With GGA-PBEsol, we obtain for CrAu3 [Pm-3m] (spins 120° spiral) a mean density of states in a window of roughly ±0.4 eV centred on EF of 0.450 states/eV per atom, a largest on-site spin moment of 3.648 μ_B and a magnetic energy difference ΔE vs. the FM-start calculation of 31.54 meV per Cr atom.
With EAM (force field), we obtain for TiPtAg2 [P21/m] a G_Hill of 33.75 GPa, a Young's modulus E in the Hill approximation of 93.06 GPa, a νH of 0.379, a longitudinal sound speed in the polycrystalline material of 3.882 km s⁻¹, a transverse sound velocity vt of the polycrystalline aggregate of 1.716 km s⁻¹ and a Debye temperature from elastic wave velocities of 226.0 K.
With HSE, we obtain for N₂NbO₄Sr₂Ta [P4cc, no. 103] an atomic volume of 13.3 A^3/atom.
With GGA-PBEsol, we obtain for La3Pd4Cu4 [Immm] a mean density of states in a window of roughly ±0.4 eV centred on EF of 0.455 states/eV per atom, a G_Hill of 27.16 GPa, a Young's modulus E in the Hill approximation of 74.71 GPa, a νH of 0.375, a longitudinal sound speed in the polycrystalline material of 3.935 km s⁻¹ and a transverse sound velocity vt of the polycrystalline aggregate of 1.758 km s⁻¹.
Calculations on As₂CoU [P4/nmm, no. 129] with HSE yield a calculated bandgap energy of 0.00 eV.
Calculations on AsB₄P₃ [R3m, no. 160] with LDA yield a lowest optical-branch frequency at the BZ center (negative for an imaginary mode) of 140.6 cm-1.
Calculations on Br₂Cl₄Cs₂S [I4/mmm, no. 139] with r²SCAN yield a directionally averaged hole effective mass (harmonic mean) of 1.992 m0, a G_Hill of 7.08 GPa, a Young's modulus E in the Hill approximation of 17.89 GPa, a second-order elastic constant C11 of 23.88 GPa and a second-order elastic constant C12 of 6.33 GPa.
With GGA-PBEsol, we obtain for InNNb₃ [Cmcm, no. 63] a heat of formation of -0.58 eV per atom.
Calculations on IrK₄S₄ [C2/m, no. 12] with r²SCAN (remark: not the ground state) yield a net magnetization of 0.33 μB/atom.
With LDA, we obtain for BaO₆SrTiV [F4̄3m, no. 216] (at the lattice parameters of SrBaZrVO₆) a net magnetization of 0.08 μB/atom.
With r²SCAN, we obtain for Ge₃Si₂Y₂ [C2/m, no. 12] a ρ_calc of 5.308 g/cm³, an average nearest-neighbor distance of 2.643 Å, a lattice parameter a of 10.98 Å, a lattice constant b of 3.850 Å, a c-axis lattice parameter of 6.716 Å and a β (conventional cell) of 95.50 °.
With HSE, we obtain for Mg4Ag2Au4InPb [P2/m] an atomic volume of 19.2 A^3/atom.
With PET-OMat-S (machine-learned potential), we obtain for Pb₂SSe₂Sn [Imm2, no. 44] (remark: without LO-TO splitting) a highest optical phonon frequency at Γ of 163 cm-1.
Calculations on B₆Mn₂Sc [Immm, no. 71] with PBEsol+DMFT yield a maximum long-time d-shell magnetic moment in the paramagnetic phase of 0.554 μ_B, a largest instantaneous d-electron local moment of 1.944 μ_B and a mass enhancement m*/m of 1.648.
Calculations on Cr2Ga2Se5 [P-3m1] with rVV10 yield a ρ_calc of 5.024 g/cm³, an average nearest-neighbor distance of 2.535 Å, a lattice parameter a of 3.906 Å, a c-axis lattice parameter of 15.97 Å and a mean distance between the chromium site and the 6 closest atoms of 2.670 Å.
Calculations on Na5InF8 [I-4] with GGA-PBEsol yield a strong optical absorption onset E_onset at 10 μm⁻¹ of 5.595 eV, a reflectivity at 589 nm of 3.729 %, a refractive index n (λ = 589 nm) of 1.479, an optical extinction coefficient at a wavelength of 589 nm of 0.000, a refractive index n (λ = 193 nm) of 1.450 and an optical extinction coefficient at a wavelength of 193 nm of 0.426.
Calculations on Nb₅V₃ [P4/mmm, no. 123] with AM05 yield a mean density of states in a window of roughly ±0.2 eV centred on EF of 1.659 states/eV per atom.
Calculations on Ge₂N₄Si [I4̄2d, no. 122] (-2% axial strain in the [001] direction) with HSE yield a calculated bandgap energy of 4.33 eV.
With GGA-PBEsol, we obtain for divanadium carbide [Pnma, no. 62] a ρ_calc of 5.909 g/cm³, an average nearest-neighbor distance of 1.995 Å, a lattice parameter a of 9.988 Å, a lattice constant b of 2.844 Å, a c-axis lattice parameter of 4.508 Å and a mean distance between the vanadium site and the 3 closest atoms of 2.008 Å. In experiments on V2C (hexagonal, P63/mmc), the density is 5.75 g/cm³ (theoretical).
Calculations on Ni2In-type Mn₂Sn (in the ferromagnetic phase) with GGA-PBEsol yield a mean density of states in a window of roughly ±0.4 eV centred on EF of 0.843 states/eV per atom, a spin polarization near EF of -29.80 % and a largest on-site spin moment of 2.952 μ_B.
Calculations on Co₂Ti₅ [C2/c, no. 15] with GGA-PBEsol yield an incompressibility of 113 GPa.
Calculations on AlInN₄Sc₂ [Cm, no. 8] with GGA-PBEsol yield a directionally averaged hole effective mass (harmonic mean) of 0.519 m0, a G_Hill of 133.5 GPa, a Young's modulus E in the Hill approximation of 330.1 GPa, a νH of 0.236 and a longitudinal sound speed in the polycrystalline material of 8.381 km s⁻¹.
Calculations on BeCdHg₃Te₅ [R3m, no. 160] with MACE-MPA-0+D3(BJ) (machine-learned potential) (remark: without LO-TO splitting) yield a highest optical phonon frequency at Γ of 456 cm-1.
With GGA-PBEsol, we obtain for C₉Si₂Sn [P4̄m2, no. 115] (+3.6% axial strain in the [110] direction) an atomic volume of 8.7 A^3/atom.